Computed values

copper (Cu) (space group Fm3̄m, no. 225), (111) cleavage with Re replacing Cu atoms at the fracture plane, 4.52 Re atoms/nm² (1 per 4 primitive surface cells), charge-neutral supercell, cleaved between atomic layers 2.06 Å apart / r²SCAN+rVV10 on r²SCAN geometries (remark: the same calculation in r2SCAN missed its lab check) / change in relaxed work of separation per Re atom (bulk-to-surface segregation energy, negative if embrittling): 0.43 eV / relative shift of the relaxed separation work from the pure-crystal value: 8.3 %